DFT results

| Formula | Space group | Functional | Remark | Result |
|---|---|---|---|---|
| ordered V$_2$CS$_{0.5}$Se$_{0.5}$ | P$\bar{6}$m2, no. 187 | DFT (PBEsol) | - | bulk modulus K 208 GPa |
| Ba2ZrPbO6 | I4/m | DFT-LDA | doubtful | reciprocal of the direction-averaged inverse hole effective mass 1.831 m₀ |